DFT results

| Crystal | Symmetry | System | Theory | Remark | Result |
|---|---|---|---|---|---|
| platinum nickel germanide (PtNiGe2) | Pmn21 | (100) surface plane, 3.6 Å film | DFT-PBE | - | density of states within about 0.4 eV of the Fermi energy 0.476 states/eV per atom |
| manganese nickel fluoride (MnNiF4) | Cmmm | - | DFT-PBEsol | not the ground state | a-axis lattice constant 6.699 Å; b lattice parameter 6.757 Å; unit-cell edge length c 3.174 Å |